| crystal | symmetry | theory | calculated band gap Eg [eV] |
|---|---|---|---|
| MnRhBi3 | Cmmm | r2SCAN+rVV10 | 0.0 |
| LiAgIn2Po4 | I-4 | r²SCAN | 0.3 |
| BaBeTiO4 | Cm | HSE06 | 5.8 |
| Ca2MgGe2 | P4/mbm | PBE | 0.0 |